HSE run on Sn (Cmcm), +3% equibiaxial strain in (001), other strain components zero finished: theoretical bandgap = 0.26 eV [observed: unstrained Sn (α): band gap 0.0 eV (300 K, direct)]
GGA-PBEsol run on GaBiSe2 (P-1), fixed GaBiS2 cell finished: average DOS within approximately ±0.4 eV of the Fermi level = 0.151 states/eV per atom
GGA-PBEsol run on RuIrCuZn (F-43m), on the lattice of FeIrCuZn finished: average nearest-neighbor distance = 2.545 angstrom, average nearest-neighbor distance at the 8-coordinate Ru site = 2.545 angstrom
LDA run on Ca3Ag2AsP3 (Cm) finished: average DOS within approximately ±0.2 eV of the Fermi level = 0.433 states/eV per atom